{"formula": "MgPbF₆", "sg": "P4/mmm", "case": "at p = 6 GPa", "xc": "PW91", "computed energy band gap [eV]": 0.0}
{"formula": "ordered Cd₀.₆₂₅Zn₀.₃₇₅Se", "sg": "Cm", "xc": "LAK", "computed energy band gap [eV]": 1.5}
{"formula": "HfPtS₄", "sg": "P2/m", "case": "+1.5% (100) biaxial strain", "xc": "r2SCAN+D3(BJ)", "computed energy band gap [eV]": 0.9}
{"formula": "NbCoSi", "sg": "P6̄2m", "case": "sheared by +2.25% between the [0001] and [11̄00] axes", "xc": "SCAN", "computed energy band gap [eV]": 0.0}